Calculated properties

According to HSE06 on r²SCAN geometries, a Ga atom (bonded to 4 O; 3.65 Å from the defect) at an O vacancy holding one H (charge +1; as H on metal; the missing O was bonded to 1 In, 1 Ga and 2 Zn; nearest metals Ga at 1.9 Å, In at 2.3 Å, Zn at 2.6 Å, Zn at 3.1 Å and In at 3.6 Å) in InGaZnO4 in the amorphous phase (remark: such values missed their lab check; a learned potential made the glass; includes a lasting rearrangement of the glass) has a gallium-71 quadrupolar coupling C_Q of 14.0 MHz.
According to r²SCAN+rVV10, the reaction O-MoCl4* + NH3 → O-MoCl3(NH2)* + HCl (co-reactant's ligand exchange; following O-H* + MoCl5 → O-MoCl4* + HCl; the grafted Mo is bonded to one O of the surface) on hydroxylated (101) surface of α-cristobalite SiO2, 4.9 OH nm⁻², all single silanols (1.63 nm² simulation cell) has a length of the newly formed Mo-N bond in the product of 1.89 Å.